Calculated properties

Hf5S6Se2Te2 (Cm), +1% uniaxial strain along [100] by PBE+D3(BJ) → maximum first-shell bond length around hafnium 2.895 Å, average lateral strain -0.357 %
Ti<sub>5</sub>Hf<sub>2</sub>N<sub>7</sub> (Immm), (001)-plane biaxial strain: -2.4% by PBEsol → maximum first-shell bond length around hafnium 2.244 Å, ε<sub>⊥</sub> (normal to the (001) plane) 1.697 %
ordered Hf<sub>0.25</sub>Ti<sub>0.75</sub>O<sub>2</sub> (Cmmm), (010)-plane biaxial strain: +1.5% by PBE → maximum first-shell bond length around hafnium 2.095 Å, ε<sub>⊥</sub> (normal to the (010) plane) -0.473 %
HfGeSi<sub>4</sub>N<sub>8</sub> (Pm), (001)-plane biaxial strain: -2.4% by PBEsol → maximum first-shell bond length around hafnium 2.024 Å, ε<sub>⊥</sub> (normal to the (001) plane) 1.543 %
VTiHf<sub>3</sub>N<sub>5</sub> (Imm2), +1% axial strain in the [010] direction by PBE (remark: doubtful) → maximum first-shell bond length around hafnium 2.260 Å, average lateral strain -0.194 %
ordered Hf<sub>0.5</sub>Zr<sub>0.5</sub> (Cmmm), external pressure of 3 GPa by PBE → maximum first-shell bond length around hafnium 3.174 Å, volumetric strain -2.941 %
ordered Hf<sub>0.5</sub>Ti<sub>0.5</sub>Mo (P2/m), external pressure of 3 GPa by PBEsol → maximum first-shell bond length around hafnium 3.205 Å, volumetric strain -1.603 %
HfZr6CN6 (Cm), +1.5% biaxial strain in the (100) plane by LDA → maximum first-shell bond length around hafnium 2.301 Å, ε<sub>⊥</sub> (normal to the (100) plane) -0.798 %
TiZr<sub>2</sub>HfSi<sub>4</sub> (Pm), +1% axial strain in the [001] direction by PBE → maximum first-shell bond length around hafnium 2.904 Å, average lateral strain -0.216 %
ordered Hf<sub>0.75</sub>Zr<sub>0.25</sub>O<sub>2</sub> (Amm2), (100)-plane biaxial strain: +1.6% by r2SCAN → maximum first-shell bond length around hafnium 2.065 Å, ε<sub>⊥</sub> (normal to the (100) plane) -1.219 %
ordered Hf<sub>0.5</sub>Ti<sub>0.5</sub>O<sub>2</sub> (Pmn2<sub>1</sub>), -1.5% axial strain in the [010] direction by PBEsol → maximum first-shell bond length around hafnium 2.086 Å, average lateral strain 0.627 %
HfZrTi2NbN5 (Imm2), +1% uniaxial strain along [010] by r2SCAN → maximum first-shell bond length around hafnium 2.247 Å, average lateral strain -0.169 %
ordered Hf<sub>0.75</sub>Zr<sub>0.25</sub>S<sub>2</sub> (C2/m), +2% axial strain in the [001] direction by PBE+D3(BJ) → maximum first-shell bond length around hafnium 2.556 Å, average lateral strain -0.340 %
TiHfSrBaO<sub>6</sub> (Pmmm), (001)-plane biaxial strain: +0.5% by PBE → maximum first-shell bond length around hafnium 2.097 Å, ε<sub>⊥</sub> (normal to the (001) plane) -0.313 %
Hf<sub>4</sub>C<sub>3</sub>N (Cmmm), +3% axial strain in the [100] direction by PBEsol → maximum first-shell bond length around hafnium 2.332 Å, average lateral strain -0.568 %
TiHf2NbC4 (C2/m), +1.6% biaxial strain in the (100) plane by r2SCAN → maximum first-shell bond length around hafnium 2.328 Å, ε<sub>⊥</sub> (normal to the (100) plane) -0.797 %
WHfO<sub>5</sub> (Pmn2<sub>1</sub>), (010)-plane biaxial strain: -2% by PBE → maximum first-shell bond length around hafnium 2.051 Å, ε<sub>⊥</sub> (normal to the (010) plane) 0.987 %
V<sub>2</sub>TiHfO<sub>8</sub> (C222), (010)-plane biaxial strain: -0.5% by PBEsol → maximum first-shell bond length around hafnium 2.113 Å, ε<sub>⊥</sub> (normal to the (010) plane) 0.770 %
monoclinic HfO2 (P21/c), -1.2% biaxial strain in the (001) plane by r2SCAN → maximum first-shell bond length around hafnium 2.253 Å, ε<sub>⊥</sub> (normal to the (001) plane) 1.201 %
Hf<sub>6</sub>CN<sub>5</sub> (C2/m), +1.6% axial strain in the [100] direction by r2SCAN → maximum first-shell bond length around hafnium 2.348 Å, average lateral strain -0.291 %
VTi<sub>2</sub>HfO<sub>8</sub> (Cm), (001)-plane biaxial strain: +1.5% by PBE → maximum first-shell bond length around hafnium 2.260 Å, ε<sub>⊥</sub> (normal to the (001) plane) -1.079 %
Ti<sub>3</sub>HfSi<sub>3</sub>Ge (Pm), (010)-plane biaxial strain: -0.8% by PBEsol → maximum first-shell bond length around hafnium 2.884 Å, ε<sub>⊥</sub> (normal to the (010) plane) 0.613 %
ordered Hf<sub>0.75</sub>Zr<sub>0.25</sub>Se<sub>2</sub> (C2/m), (100)-plane biaxial strain: -2% by r2SCAN+D3(BJ) → maximum first-shell bond length around hafnium 2.649 Å, ε<sub>⊥</sub> (normal to the (100) plane) 0.857 %
ZrHfSe<sub>2</sub>Te<sub>2</sub> (Pm), -2.4% axial strain in the [001] direction by PBE+D3(BJ) → maximum first-shell bond length around hafnium 2.887 Å, average lateral strain 0.443 %
ordered Hf<sub>0.5</sub>Zr<sub>0.5</sub>O<sub>2</sub> (P2<sub>1</sub>), (100)-plane biaxial strain: +0.8% by PBE → maximum first-shell bond length around hafnium 2.291 Å, ε<sub>⊥</sub> (normal to the (100) plane) -0.586 %
Zr<sub>3</sub>Hf<sub>3</sub>N<sub>4</sub>O<sub>6</sub> (Cm), +1% axial strain in the [010] direction by r2SCAN → maximum first-shell bond length around hafnium 2.289 Å, average lateral strain -0.313 %
ordered Hf<sub>0.25</sub>Zr<sub>0.75</sub>O<sub>2</sub> (C222), (001)-plane biaxial strain: +1.5% by PBE → maximum first-shell bond length around hafnium 2.164 Å, ε<sub>⊥</sub> (normal to the (001) plane) -1.876 %
HfSi<sub>3</sub>O<sub>8</sub> (C2), -1.6% axial strain in the [001] direction by PBE → maximum first-shell bond length around hafnium 1.942 Å, average lateral strain 0.096 %
Zr<sub>2</sub>WHfSi<sub>4</sub> (Pm), -2% axial strain in the [010] direction by PBEsol → maximum first-shell bond length around hafnium 2.871 Å, average lateral strain 0.693 %
HfZr2TiO8 (Cmm2), +0.8% biaxial strain in the (001) plane by PBE → maximum first-shell bond length around hafnium 2.125 Å, ε<sub>⊥</sub> (normal to the (001) plane) -0.470 %
ordered Hf<sub>0.5</sub>Ti<sub>0.5</sub>N (Pmmn), external pressure of 3 GPa by PBE → maximum first-shell bond length around hafnium 2.231 Å, volumetric strain -1.119 %
Sn<sub>3</sub>HfO<sub>8</sub> (Cmmm) by r2SCAN → maximum first-shell bond length around hafnium 2.201 Å